MgHfH4 in R-3m
functional: PBEsol
square-wire resistivity ρ (w = 8 nm, T = 300 K, SOC included): 20.9 μΩ·cm